[r2SCAN] Sr4Zr3(CN2)10 in P222_1, window: 1800 2500: wavenumber of the most intense infrared band in the 1800–2500 cm⁻¹ region = 2067 cm⁻¹, maximum IR mode intensity (1800–2500 cm⁻¹) = 32508 km/mol per formula unit, volume-normalized sum of IR mode intensities from 1800 to 2500 cm⁻¹ = 98.96 km/mol per Å³, strongest IR line intensity at 1800–2500 cm⁻¹ normalized to the sum over the entire spectrum = 41 %, maximum phonon frequency ω_max at the Gamma point (no NAC) = 2244 cm⁻¹